With DSH, we obtain for orthorhombic lithium stannate (Li₂SnO₃) [Cmmm] (uniaxial strain ε = +2.4% along [100]) a theoretical minimum direct energy gap of 5.915 eV.
Calculations on trigonal S5 Se1 Sn2 Zr1 [P3m1] ((0001) in-plane biaxial strain of -1.6%) with rVV10 yield a theoretical minimum direct energy gap of 0.960 eV.